DFT results

When a (111)-oriented SrTiO3/BaZrO3 perovskite superlattice (2/2 cation-layer period, stress-free, P1 symmetry) is calculated with r2SCAN+rVV10 (remark: not checked against measurements), the effective coordination number of Ba is 11.8, the largest displacement of Ba from its ideal site is 0.08 Å, the mean bond length of Ti is 1.977 Å, the shortest bond of Ti is 1.953 Å, the effective coordination number of Ti is 6 and the largest displacement of Ti from its ideal site is 0.07 Å. When Ba-doped polar orthorhombic HfO2 (Pca2₁) with Ba on 6.25% of cation sites and charge-compensating vacancies on 3.12% of O sites ((111) film, -2% epitaxial strain, one Hf30Ba2O62 SQS supercell) is calculated with r2SCAN+rVV10, the effective coordination number of Ba is 6.7, the mean bond length of Ba is 2.583 Å, the effective coordination number of Hf is 6.5, the mean bond length of Hf is 2.111 Å, the effective coordination number of O is 3.2 and the mean bond length of O is 2.112 Å.